PET-OMat-S (machine-learned potential) run on Ga2Pd2Ce (space group P4/nmm, tetragonal), (110)-plane biaxial strain: +0.75% finished: elastic strain energy = 0.154 meV/atom, ⟨σ∥⟩ (tension positive) = 0.173 GPa
rev-vdW-DF2 run on ordered W0.25Mo0.75Se0.5Te1.5 (space group P3m1, trigonal), (0001)-plane biaxial strain: +4.5% finished: elastic strain energy = 45.12 meV/atom, ⟨σ∥⟩ (tension positive) = 6.188 GPa